DFT results

ordered Mg$_{0.25}$Cd$_{0.75}$Te [Cm]; PBE; energy relative to the composition-weighted average of CdTe and MgTe in their P63mc forms 2.071 meV per atom